## TaAl2 in P6/mmm
SevenNet-l3i5 (machine-learned potential) results
formation energy from the elements: -0.28 eV per atom

## fcc Fe in Fm-3m
r2SCAN results
remark: not the ground state
magnetic moment per atom: 2.81 Bohr magnetons per atom
experimental value: Fe (fcc, Fm-3m): saturation moment per atom 2.5 μB (film, metastable fcc, epitaxial, high-spin, lattice constant 3.65 A)

## ZrSn2Se6, 2D sheet
r2SCAN results
remark: doubtful: it includes the strain energy of another functional's geometry
formation energy from the elements: -0.75 eV per atom

## Pb4Se3Te in P4mm
LDA results
calculated bandgap: 0.25 eV

## MnFeNi2 in C2/m
rSCAN results
remark: not the ground state
calculated bandgap: 0.00 eV

## BiTaO4 (bismuth orthotantalate) in Cmmm, input structure: Cmmm, No. 65
PBEsol0 results
calculated bandgap: 3.50 eV
experimental value: BiTaO4 (phase not stated): band gap 2.7 eV

## BiMn4Cu3O12 in Im-3
PBE+U results
cell volume per atom: 10.4 Å^3/atom

## ordered Mg0.6Cd0.4O in Immm, under biaxial strain of +1% in the (001) plane
PBEsol results
hole effective mass (harmonic mean over directions): 1.551 m₀
strain-induced change in total energy: 1.798 meV atom⁻¹
average in-plane stress (tensile positive): 2.612 GPa

## Ag5In3O4 in C2/m
SevenNet-0 (machine-learned potential) results
cell volume per atom: 19.6 Å^3/atom

## SiTeO4 in Cmmm
MACE-MPA-0+D3(BJ) (machine-learned potential) results
bulk modulus B_0: 226 GPa

## PdLa2O4 in Cmce
PBE results
density ρ: 6.954 g cm⁻³
average nearest-neighbor distance: 2.243 angstrom
unit-cell edge length a: 5.441 angstrom
lattice parameter b: 16.34 angstrom
lattice parameter c: 4.816 angstrom
mean distance between the palladium site and the 4 closest atoms: 2.037 angstrom
experimental value: PdLa2O4 (I4/mmm): density 7.177 g/cm³ (powder, X-ray)

## GeSi5N8 in I-4, -3% uniaxial strain along [110], other dimensions held
PET-MAD-S 1.6 (machine-learned potential) results
strain-induced change in total energy: 14.11 meV atom⁻¹
tension-positive uniaxial stress: -15.62 GPa